perovskite KCuF$_{3}$ (I4/mcm) by PBE+D3 => formation energy -2.1 eV per atom
hP12-WB2 (P63/mmc) by GGA-PBEsol => isotropic shear modulus 235 GPa, isotropic Young's modulus 573 GPa, isotropic Poisson's ratio 0.218, elastic constant C11 616 GPa, elastic constant C12 156 GPa, elastic constant C13 199 GPa
Bi$_{2}$I$_{4}$O$_{13}$ (P2$_{1}$2$_{1}$2$_{1}$) by RPBE (remark: it relaxed far from the starting structure) => formation energy -0.4 eV per atom
CsCdAuS$_{2}$ (Cmme) by PBE0 => calculated least direct gap 4.18 eV
cubic FeS$_{2}$ by GGA-PBEsol => calculated band gap 0.2 eV
CuCd(SeO$_{3}$)$_{2}$ (P2$_{1}$/c) by revTPSS => lattice constant a 7.524 Å, lattice constant b 10.617 Å, lattice constant c 7.268 Å, cell angle β 93.67 degrees
B2 TmAu by vdW-DF2 => lattice constant a 3.646 Å; vs experimental value: a = 3.516 Å (CsCl type, 298 K)
baddeleyite (ZrO$_{2}$) by RPBE => formation energy -3.2 eV per atom; vs experimental value: formation enthalpy -258.2 kcal/mol (baddeleyite)
cubic Rb$_{2}$SnBr$_{6}$ by vdW-DF2 => volume 37 Å³ per atom
vacancy-ordered double perovskite Cs2SnBr6 (Fm-3m) by HSE => calculated least direct gap 2.75 eV
tetragonal ADA (NH$_{6}$AsO$_{4}$) by RPBE (remark: of the electrons alone, at long wavelengths) => refractive index 1.56, birefringence 0.0843; vs experimental value: refractive index 1.5296 (tetragonal, at 486 nm, along c)
Mg3Al2Si3O12 (Ia-3d) by r2SCAN+D3 => isotropic shear modulus 97.0 GPa, isotropic Young's modulus 247 GPa, isotropic Poisson's ratio 0.271, elastic constant C11 310 GPa, elastic constant C12 114 GPa, elastic constant C13 114 GPa; vs experimental value: shear modulus 89 GPa (pyrope, garnet, single crystal, 298 K), Poisson's ratio 0.27 (pyrope, 298 K), C11 295 GPa (pyrope, garnet, single crystal, 298 K), C12 111 GPa (pyrope, single crystal, 298 K, adiabatic)